First-principles data

At the PBEsol+DMFT level, MnCu4Al5 [P4/mmm] shows a largest lasting magnetic moment of any d shell in the paramagnetic regime of 1.068 μ_B, a max. instantaneous d moment of 2.085 μ_B and a quasiparticle mass enhancement of 1.997.
At the MACE-MPA-0 (machine-learned potential) level, LaCN2Cl [P21/m] (under biaxial strain of -3.6% in the (001) plane) shows an E_strain of 31.16 meV per atom and a mean in-plane normal stress in the tension-positive convention of -8.745 GPa.
At the GGA-PBEsol level, Fe3CoPd2Ni6 [P4mm] (under biaxial strain of +0.5% in the (110) plane) shows a calculated E_g of 0.00 eV.
At the optB88-vdW level, Co3Pt8 [C2/m] (remark: doubtful: it includes the strain energy of another functional's geometry) shows a formation energy per atom of -0.03 eV per atom.